DFT results

HSE run on BaFeN3 in Pmc21 finished: theoretical band gap = 0.0 eV
PET-OMat-S (machine-learned potential) run on Pd2Cu13 in P-1, +3% biaxial strain in the (001) plane, other dimensions held finished: energy relative to the unstrained cell = 20.36 meV/atom, mean in-plane stress, positive in tension = 8.111 GPa
GGA-PBEsol run on Ni3HgAlGa in Pmmm, biaxial ε_∥ = +1%, (001) plane finished: density of states within about 0.4 eV of the Fermi level = 0.486 states/eV per atom, energy relative to the unstrained cell = 1.388 meV/atom, mean in-plane stress, positive in tension = 1.750 GPa
GGA-PBEsol run on Na2CuSnCl6 in R3, at p = 1 GPa finished: volume = 23 Å³ per atom
MS-B86bl run on Ba5Bi2O2 in P4/mmm finished: mean electron mass = 0.18 electron masses
rev-vdW-DF2 run on As2STe2 in P2/m finished: volume = 26 Å³ per atom
HSE run on TaRhNi4 in F-43m finished: lowest optical phonon at the zone centre (negative if imaginary) = 128.5 cm⁻¹
GGA-PBEsol run on PdCo2PtGe2 in Amm2, at p = 1.5 GPa finished: theoretical band gap = 0.0 eV
r²SCAN run on Ca4MgSe5 in R-3m finished: hole mass (harmonic mean over directions) = 0.486 m_e
HSE run on Be2C3 in Pnnm finished: mean electron mass = 0.33 electron masses
HSE run on Y3Sc3Al2N8 in R3m, -0.75% strain applied along the [1-100] axis finished: volume = 12 Å³ per atom
GGA-PBEsol run on ordered Sc0.75In0.25N in Pm-3m, (001)-plane biaxial strain: +2%, cell clamped out of plane finished: lowest optical phonon at the zone centre (negative if imaginary) = 147.9 cm⁻¹
PET-MAD-S 1.6 (machine-learned potential) run on Li2InAlS2TeSe in P1 finished: lowest optical phonon at the zone centre (negative if imaginary) = 46.17 cm⁻¹
r²SCAN run on Ba2Y2O5 in C2/m, same cell size and shape as Ba2Sc2O5 finished: onset of strong absorption (10 per μm) = 4.965 eV, reflectance at 589 nm = 11.74 %, refractive index at 589 nm = 2.042, extinction coefficient at 589 nm = 0.000, refractive index at 193 nm = 2.481, extinction coefficient at 193 nm = 0.665
rev-vdW-DF2 run on H4PbNCl3 in R3 finished: shear modulus (Hill average) = 5.79 GPa, Young's modulus (Hill average) = 16.22 GPa, elastic constant C11 = 33.23 GPa, elastic constant C12 = 25.27 GPa, elastic constant C13 = 22.46 GPa
optB86b-vdW run on Ag2AlGaO4 in P2/m finished: energy of formation = -1.8 eV per atom